We ran ωB97M-V/SMD//B3LYP-D4 on the aqueous cleavage of the Si-N bond of Si(OSi(OH)3)(OH)2-NHSiH3 (a cluster model of nitride with silica on it) by acid hydrolysis with H3O⁺ (3 further explicit waters, etchant at 1 mol/L, associative path) (remark: this method missed its lab check; the change with temperature is unreliable; ωB97M-V's Si-N barriers are far below those from measured etch rates) and found that its ΔG‡ at 80 °C (maximum rise in G from the reactants or any prior minimum) is 55.7 kJ mol⁻¹, its per-bond log10 TST rate (rate in s⁻¹) for 1 M etchant at T = 80 °C is 4.6, its ΔG‡ at 160 °C (maximum rise in G from the reactants or any prior minimum) is 75.4 kJ mol⁻¹ and its per-bond log10 TST rate (rate in s⁻¹) for 1 M etchant at T = 160 °C is 3.9.